{"compound": "CdMnBr₄", "space_group": "R-3m, No. 166", "method": "hybrid DFT (HSE06)", "computed band gap [eV]": 3.9}
{"compound": "LiMg₂NpO₆", "space_group": "R3, No. 146", "method": "DFT (r2SCAN)", "computed band gap [eV]": 1.3}
{"compound": "aluminum niobate", "space_group": "Pbcn, No. 60", "method": "hybrid DFT (HSE06)", "computed band gap [eV]": 4.2}
{"compound": "C13H18N2O2S", "space_group": "P-1", "method": "hybrid DFT (HSE06)", "computed band gap [eV]": 4.6}
{"compound": "Ta2RuRh", "space_group": "C2/m", "method": "DFT (r2SCAN)", "computed band gap [eV]": 0.0}
{"compound": "Na₂SrThTe₄", "space_group": "P2/m, No. 10", "method": "r2SCAN+rVV10", "computed band gap [eV]": 1.6}
{"compound": "TiCuZn", "space_group": "P4/nmm, No. 129", "method": "DFT (r2SCAN)", "computed band gap [eV]": 0.0}
{"compound": "YbPu(PO₄)₂", "space_group": "C2, No. 5", "method": "hybrid DFT (HSE06)", "computed band gap [eV]": 1.1}
{"compound": "Sr₂CrPd₃As₄", "space_group": "P-4m2, No. 115", "method": "DFT (r2SCAN)", "computed band gap [eV]": 0.0}
{"compound": "Na₂SnGe₂O₆(OH)₂", "space_group": "P-1, No. 2", "method": "hybrid DFT (HSE06)", "computed band gap [eV]": 4.8}
{"compound": "Zr₂PtGe₂", "space_group": "P4/mbm, No. 127", "method": "DFT (r2SCAN)", "computed band gap [eV]": 0.0}
{"compound": "MoRu3", "space_group": "P-6m2", "method": "hybrid DFT (HSE06)", "computed band gap [eV]": 0.0}